Calculated properties

Crystal; Case; Functional; Remark; Reaction energy of the ligand's uptake [eV]
F-covered monoclinic HfO2(-111), 18.3 F atoms/nm²; "reaction Hf(NH2)* + F* + NH3(g) → Hf(NH2)2* + HF(g) at a top Hf atom (originally bonded to 6 F; already out on the surface, 6.3 Å from its lattice site), rebuilt surface structure, A_cell = 1.31 nm²"; RPBE//r2SCAN+rVV10; "not checked against measurements; the surface has many rebuilt forms, and lower ones may exist; the surface is metastable, as it has a lower form"; 1.93
GaF3(01-12) at its fivefold site; reaction Ga(NMe3)* + NMe3(g) → Ga(NMe3)2* at a top Ga atom (originally bonded to 5 F), surface unit cell of 2.01 nm²; r2SCAN+rVV10; "not checked against measurements; a state may be metastable"; 0.77
bare bixbyite Y2O3(111); reaction YCl3* + pyridine(g) → YCl3(py)* (py = pyridine) at a top Y atom (originally bonded to 5 O), 1.94 nm² cell; ωB97M-V//r2SCAN+rVV10; "not checked against measurements; a state may be metastable"; -0.57
LaCl3(10-10); reaction La(N2H4)* + N2H4(g) → La(N2H4)2* at a top La atom (originally bonded to 8 Cl), 1.96 nm² cell; r2SCAN+rVV10; "not checked against measurements; a state may be metastable"; -0.83
(001) SnF4; reaction Sn(HCOO)3* + F* + HCOOH(g) → Sn(HCOO)4* + HF(g) at a top Sn atom (originally bonded to 6 F), surface unit cell of 1.65 nm²; rev-vdW-DF2//r2SCAN+rVV10; "not checked against measurements; a state may be metastable"; -0.24
HfF4(100) surface with one added formula unit of HfF4; reaction Hf(C2H5)3* + F* + Zn(C2H5)2(g) → Hf(C2H5)4* + ZnF(C2H5)(g) at the added Hf atom (originally bonded to 6 F), surface unit cell of 1.52 nm²; HSE06-D3(BJ)//r2SCAN+rVV10; not checked against measurements; 1.80
surface-fluorinated α-Al2O3(0001), 10.2 F nm⁻²; reaction Al* + F* + HNMe2(g) → Al(NMe2)* + HF(g) at a top Al atom (originally bonded to 3 F and 3 O), rebuilt surface structure, A_cell = 1.37 nm²; rev-vdW-DF2//r2SCAN+rVV10; "not checked against measurements; the surface has many rebuilt forms, and lower ones may exist"; -0.05
GaN(0001), with three Cl for every four top Ga atoms; reaction Ga(CH3COO)* + Cl* + CH3COOH(g) → Ga(CH3COO)2* + HCl(g) at a top Ga atom (originally bonded to 3 N and 2 Cl), 1.05 nm² cell; RPBE//r2SCAN+rVV10; "not checked against measurements; a state may be metastable; the polar slab has an unscreened field"; 2.53
CoCl2(10-14) surface with one added formula unit of CoCl2; reaction CoH* + Cl* + H2(g) → CoH2* + HCl(g) at the added Co atom (originally bonded to 4 Cl), surface unit cell of 1.49 nm²; rev-vdW-DF2//r2SCAN+rVV10; "not checked against measurements; a state may be metastable; another spin state is close in energy; its electronic state is in doubt"; 0.16
(110) CuCl; reaction Cu* + Cl* + HBr(g) → CuBr* + HCl(g) at a top Cu atom (originally bonded to 3 Cl), surface unit cell of 1.60 nm²; r2SCAN+rVV10; "not checked against measurements; the whole slab distorted, so it may not be the real surface"; -0.24
HfF4(100) with one added HfF4 unit; reaction Hf* + F* + CH3OH(g) → Hf(OCH3)* + HF(g) at the added Hf atom (originally bonded to 6 F), 1.52 nm² cell; rev-vdW-DF2//r2SCAN+rVV10; not checked against measurements; 0.17
(101) ZnF2; reaction Zn* + F* + CH4(g) → Zn(CH3)* + HF(g) at a top Zn atom (originally bonded to 5 F), surface unit cell of 1.32 nm²; HSE06-D3(BJ)//r2SCAN+rVV10; not checked against measurements; 1.91
fluorinated rutile SnO2(110) (9.3 F/nm²); reaction SnH3* + F* + SiH4(g) → SnH4* + SiH3F(g) at a top Sn atom (originally bonded to 5 O and 1 F), surface unit cell of 1.29 nm²; rev-vdW-DF2//r2SCAN+rVV10; "not checked against measurements; a state may be metastable; sensitive to the slab's thickness; the last uptake includes an O atom's return to its site"; -0.18
α-AlF3(01-12) with an added AlF3 monomer; reaction Al(OiPr)* + F* + iPrOH(g) → Al(OiPr)2* + HF(g) at the added Al atom (originally bonded to 5 F), surface unit cell of 1.92 nm²; HSE06-D3(BJ)//r2SCAN+rVV10; not checked against measurements; -0.10
F-terminated β-Ga2O3(010) (11.6 F/nm²); reaction Ga(acnac)2* + F* + Hacnac(g) → Ga(acnac)3* + HF(g) (acnac = 4-iminopent-2-en-2-olate) at a top Ga atom (originally bonded to 3 F and 2 O), surface unit cell of 1.37 nm²; r2SCAN+rVV10; "not checked against measurements; a state may be metastable; the surface is metastable, as it has a lower form"; -0.28
beta-PbF2 (111); reaction Pb(PMe3)* + PMe3(g) → Pb(PMe3)2* at a top Pb atom (originally bonded to 7 F), surface unit cell of 1.35 nm²; ωB97M-V//r2SCAN+rVV10; "not checked against measurements; a state may be metastable; crowded by its periodic images"; 0.86